DFT results

- CO/W(110), slab cell with a surface area of 1.14 nm²: RPBE//rev-vdW-DF2 average chemisorption or physisorption energy per adsorbate at 0.9 per nm², negative if bound -1.52 eV, average chemisorption or physisorption energy per adsorbate at 3.5 per nm², negative if bound -1.52 eV, average chemisorption or physisorption energy per adsorbate at 5.3 per nm², negative if bound -1.52 eV, average chemisorption or physisorption energy per adsorbate at 7.0 per nm², negative if bound -1.50 eV, average chemisorption or physisorption energy per adsorbate at 8.8 per nm², negative if bound -1.48 eV, average chemisorption or physisorption energy per adsorbate at 10.5 per nm², negative if bound -1.45 eV
- adlayer of chd on Ir(211), 1.09 nm² cell, chd: 1,3-cyclohexadiene: r²SCAN+rVV10//rev-vdW-DF2 (remark: not checked against measurements; a forced packing, past saturation) average chemisorption or physisorption energy per adsorbate at 3.7 per nm², negative if bound -2.28 eV